Simulation summary

formula & space group & method & remark & result \\
\hline
CsZnScS3 & Pnma & r²SCAN+rVV10 & with a line 92% as strong at 233 cm⁻¹ & frequency of the strongest infrared line 201 cm⁻¹ \\
Cl4CuPd & Pbam & r²SCAN+rVV10 & - & frequency of the strongest infrared line 287 cm⁻¹; strength of the strongest infrared line 224 km/mol per formula unit; strength per volume of all the infrared lines 3.48 km/mol per Å³; share of the strongest infrared line in the strength of all 48 %; highest vibration at Γ, without the longitudinal shift 334 cm⁻¹ \\
Cu3Ga2O6V & C2/m & r²SCAN+U & with a line 94% as strong at 431 cm⁻¹ & frequency of the strongest infrared line 624 cm⁻¹ \\
rubidium metatitanate (Rb2TiO3) & Cmce & r²SCAN+U & with a line 81% as strong at 721 cm⁻¹ & frequency of the strongest infrared line 668 cm⁻¹ \\
HfO12V4 & Pbcn & DFT-r2SCAN & with a line 82% as strong at 738 cm⁻¹ & frequency of the strongest infrared line 764 cm⁻¹ \\
Cu3HfO4 & C2/m & r²SCAN+U & - & frequency of the strongest infrared line 350 cm⁻¹; strength of the strongest infrared line 1839 km/mol per formula unit; strength per volume of all the infrared lines 43.78 km/mol per Å³; share of the strongest infrared line in the strength of all 40 %; highest vibration at Γ, without the longitudinal shift 735 cm⁻¹ \\
Cu3O19Ta7 & P6_3/m & r²SCAN+U & - & frequency of the strongest infrared line 482 cm⁻¹; strength of the strongest infrared line 9739 km/mol per formula unit; strength per volume of all the infrared lines 138.09 km/mol per Å³; share of the strongest infrared line in the strength of all 21 % \\
AlCu2FeO4 & P-3m1 & r²SCAN+U & with a line 95% as strong at 359 cm⁻¹ & frequency of the strongest infrared line 450 cm⁻¹ \\